ZrAuGa in #216
functional: DFT (r2SCAN)
crystallographic density Dx: 9.671 g/cm3
mean nearest-neighbor separation: 2.713 Å
lattice parameter a: 6.264 Å
⟨dNN⟩ (Zr site, 4-fold coordination): 2.713 Å

AgBa2ReO6 in #225
functional: DFT (LDA)
directional harmonic mean hole mass ⟨1/mh*⟩⁻¹: 0.686 m_e

MgPb4Te3SSe in Cm
functional: DFT-PBEsol
computed band gap: 0.5 eV

BaPdInAl2 in #107
functional: DFT-PBEsol
ΔHf: -0.5 eV/atom

KLiTe in #187
functional: optPBE-vdW
CBM effective mass: 0.27 m_e

LiYSSe in R3m
functional: DFT-PBEsol
lowest q = 0 optical phonon frequency ν_opt (minus sign if imaginary): 136.5 cm⁻¹
mean electronic dielectric constant ε∞: 6.730
isotropically averaged refractive index n(λ → ∞): 2.594
birefringence n∥ − n⊥ relative to the optic axis: -0.243

indium(III) phosphate in #141
functional: DD-RSH-CAM
computed band gap: 7.0 eV
measured: InPO4 (orthorhombic, Cmcm): band gap = 4.5 eV

ordered In0.8Al0.2As in #44
functional: DFT-PBEsol
lowest q = 0 optical phonon frequency ν_opt (minus sign if imaginary): 44.16 cm⁻¹

Mg2AsSbO6 in #148
functional: DFT-PBEsol
CBM effective mass: 0.44 m_e

antiperovskite Sr3SnO, +2.4% biaxial strain in the (001) plane, other dimensions held
functional: DFT-PBEsol
strain energy: 10.68 meV per atom
mean in-plane normal stress in the tension-positive convention: 2.535 GPa

MgInZr8Cu2 in #139
functional: PET-OMat-S (machine-learned potential)
ΔHf: -0.1 eV/atom

MgScCu2 in Fm-3m, -2% biaxial strain in the (111) plane
functional: DFT (r2SCAN)
remark: without LO-TO splitting
highest-frequency Γ mode without LO–TO splitting: 297 cm⁻¹

InGaSSe in #186, +2.25% shear strain between [1-100] and [0001]
functional: r²SCAN+D3(BJ)
remark: without LO-TO splitting
highest-frequency Γ mode without LO–TO splitting: 312 cm⁻¹

ordered Sn0.5Ge0.5O2 in #47, +4.5% uniaxial strain along [100]
functional: DFT (r2SCAN)
computed lowest direct band-gap energy E_dir: 1.232 eV

CeAu2Cd in #225
functional: DFT-PBEsol
remark: doubtful: the average over energy may be far from the value at the Fermi level itself, and can even change the other way
electronic density of states near the Fermi level (within about 0.2 eV): 2.002 states/eV per atom

Ta2Tl in #139
functional: HISS
electronic density of states near the Fermi level (within about 0.2 eV): 0.483 states/eV per atom
average Fermi velocity: 5.707 10⁵ m/s

ZrRh2Ni in #123
functional: r²SCAN+rVV10
computed band gap: 0.0 eV

SrCu3S2O2 in #38
functional: r²SCAN+D3(BJ)-ATM
V/N: 17 Å3/atom

NiPtBr6 in #148
functional: DFT (r2SCAN)
remark: not the ground state
lowest q = 0 optical phonon frequency ν_opt (minus sign if imaginary): 61.72 cm⁻¹

Zr4AuGe in I422
functional: DFT-PBEsol
bulk elastic modulus: 128 GPa

Cs2KMoBrF5 in #107, +3% biaxial strain in the (001) plane
functional: hybrid DFT (HSE06)
computed band gap: 3.6 eV

V5Si in #65, at 3 GPa
functional: PET-OMAD-S (machine-learned potential)
lowest q = 0 optical phonon frequency ν_opt (minus sign if imaginary): 163.4 cm⁻¹

CoNi3 in #166, +2.4% biaxial strain in the (0001) plane, other dimensions held
functional: DFT (r2SCAN)
mean nearest-neighbor separation: 2.487 Å
min. Co–1NN distance: 2.485 Å
longest Co bond length in the first coordination shell: 2.512 Å

HgZn5S6 in C222
functional: DFT-PBEsol
ΔHf: -0.7 eV/atom

NbPt2 in #71, +1.6% biaxial strain in the (001) plane
functional: rVV10
electronic density of states near the Fermi level (within about 0.2 eV): 0.654 states/eV per atom
average Fermi velocity: 5.386 10⁵ m/s
strain energy: 10.63 meV per atom
mean in-plane normal stress in the tension-positive convention: 6.323 GPa

InGaTe3 in #36, +4.5% uniaxial strain along [100]
functional: DFT (LDA)
V/N: 31 Å3/atom

Sc2AlN3 in Immm, at 2.5 GPa
functional: hybrid DFT (HSE06)
computed band gap: 1.5 eV

ordered PtS0.5Se0.5 in #115, -1% uniaxial strain along [110]
functional: DFT (r2SCAN)
lowest q = 0 optical phonon frequency ν_opt (minus sign if imaginary): 98.56 cm⁻¹

Mn3ZnC in #221, +1.2% biaxial strain in the (110) plane
functional: DFT-PBEsol
net magnetic moment μ: 1.2 μB per atom
measured: unstrained Mn3ZnC (perovskite, Pm-3m): saturation moment per atom = 0.948 μB (printed per Mn atom)

NbTa2W3 in #164
functional: PET-OMat-S (machine-learned potential)
VRH shear modulus G: 67.80 GPa
VRH-averaged elastic modulus E: 185.6 GPa
elastic constant C11: 321.8 GPa
elastic constant C12: 189.4 GPa
elastic constant C13: 192.4 GPa
elastic constant C33: 323.4 GPa

InGaAl2As2Sb2 in #3
functional: SCAN+rVV10
directional harmonic mean hole mass ⟨1/mh*⟩⁻¹: 0.126 m_e

BaAuIn3 in #107
functional: PET-MAD-S 1.6 (machine-learned potential)
bulk elastic modulus: 52 GPa